HSE06+D3 gives an isolated sheet of CdClI (P2$_1$/m) (2-layer-thick film) a theoretical direct gap E$_g$,dir of 3.745 eV.
r²SCAN gives the As$_3$Ga$_4$InN$_2$ (11$\bar{2}$0) surface (R3m) (film thickness 7.4 Å) an ionization potential of 5.07 eV.